Calculated properties

1. unmodified (10-10) surface of B4-type (wurtzite) ZnO, top Zn atom (originally bonded to 3 O) carrying 2 Cl and 1 THF (the surface has 2 H on its O atoms), in-plane supercell area: 1.34 nm2: r2SCAN+rVV10 (remark: a state may be metastable) net Bader charge on the Zn atom 1.30 e, net Bader charge of all ligands -1.23 e, outward atomic displacement of Zn 1.81 Å, smallest bond length linking the zinc atom to the surface 2.08 Å, number of surface atoms still bonded to the Zn atom 2
2. (100) facet of δ-ZnCl2, top Zn atom (originally bonded to 4 Cl) carrying 1 en (en = ethylenediamine), in-plane supercell area: 1.82 nm2: r2SCAN+rVV10 net Bader charge on the Zn atom 1.24 e, net Bader charge of all ligands 0.24 e, outward atomic displacement of Zn 0.92 Å, smallest bond length linking the zinc atom to the surface 2.39 Å, number of surface atoms still bonded to the Zn atom 4
3. trigonal yttrium oxyfluoride, Zn_Y defect: r2SCAN meta-GGA (remark: this charge state isn't settled) Bader charge on Zn for defect charge state q = +2 1.42 e, Bader charge on Zn for defect charge state q = -3 0.17 e
4. monoclinic arsenic selenide, Zn_As defect, occupying 4e with 3 Se neighbours at an average 2.42 Å: r2SCAN+rVV10 Bader charge on Zn for defect charge state q = +3 0.83 e, Bader charge on Zn for defect charge state q = +1 0.81 e, Bader charge on Zn for defect charge state q = -1 0.78 e
5. rutile tin dioxide (space group P4_2/mnm), Zn_i defect: r2SCAN meta-GGA Bader charge on Zn for defect charge state q = +2 1.29 e
6. zinc blende Ge0.5Si0.5, Zn_Si defect: r2SCAN meta-GGA Bader charge on Zn for defect charge state q = 0 0.21 e, Bader charge on Zn for defect charge state q = -1 0.21 e, Bader charge on Zn for defect charge state q = -2 0.22 e
7. zircon (ZrSiO4), Zn_Zr defect: r2SCAN meta-GGA Bader charge on Zn for defect charge state q = 0 1.47 e, Bader charge on Zn for defect charge state q = -2 1.48 e
8. ZnF2(110), top Zn atom (originally bonded to 5 F) carrying 2 C2H5 (the surface has 2 F fewer), 1.65 nm² cell: r2SCAN+rVV10 (remark: a state may be metastable) net Bader charge on the Zn atom 0.85 e, net Bader charge of all ligands -0.77 e, outward atomic displacement of Zn 2.91 Å, number of surface atoms still bonded to the Zn atom 0.0
9. clean GaN(000-1)-(2×2) surface with Ga adatoms, neutral Zn atom on Ga's site, 1.05 nm² simulation cell: r2SCAN+rVV10 (remark: the polar slab has an unscreened field) Bader charge of the Zn atom (in an adatom's place) 1.04 e, Bader charge of the Zn atom (in the second atomic layer) 1.19 e, Bader charge of the Zn atom (in the fourth atomic layer) 1.12 e, Bader charge of the Zn atom (in the sixth atomic layer) 1.14 e
10. gallium phosphide (GaP), Zn_i defect: r2SCAN meta-GGA (remark: this charge state isn't settled) Bader charge on Zn for defect charge state q = +2 0.76 e
11. Zn substitutional at the W site of freestanding single-layer 2H-WS2: HSE06 hybrid DFT (remark: such sites, shapes and spins missed their lab check) Bader charge of Zn for the defect in charge state -1 1.01 e, distance from Zn to the nearest S atom, charge state q = -2 2.47 Å, Bader charge of Zn for the defect in charge state -2 1.03 e
12. tetragonal magnesium fluoride, Zn_i defect: r2SCAN meta-GGA Bader charge on Zn for defect charge state q = 0 0.15 e
13. 1T-HfS2 (space group P-3m1), interstitial Zn: r2SCAN+rVV10 Bader charge on Zn for defect charge state q = +2 1.08 e
14. clean GaAs(110), neutral Zn atom on Ga's site, 1.35 nm² cell: r2SCAN+rVV10 Bader charge of the Zn atom (in the top atomic layer) 0.53 e, Bader charge of the Zn atom (in the second atomic layer) 0.55 e, Bader charge of the Zn atom (in the third atomic layer) 0.56 e, Bader charge of the Zn atom (in the fourth atomic layer) 0.57 e, Bader charge of the Zn atom (in the sixth atomic layer) 0.58 e
15. Al7BN8 (space group #8), Zn replacing B, atomically ordered alloy: r2SCAN meta-GGA Bader charge on Zn for defect charge state q = -1 1.10 e
16. zinc-blende InP (space group F-43m), Zn on In's site: r2SCAN+rVV10 Bader charge on Zn for defect charge state q = -1 0.69 e
17. zincblende BP (space group F-43m), Zn dopant on a B site: r2SCAN meta-GGA Bader charge on Zn for defect charge state q = -1 0.46 e